Calculated properties

We ran HSE06 hybrid DFT on PbMgO3 in R3c and found that its computed band gap is 2.18 eV.

We ran G₀W₀@r2SCAN (with r2SCAN's spin-orbit coupling added) on CaCl2-type CaBr2 and found that its computed least direct gap by G0W0 with spin-orbit coupling is 7.42 eV and its computed excess of the least direct gap over the band gap by G0W0 with spin-orbit coupling is 0.00 eV.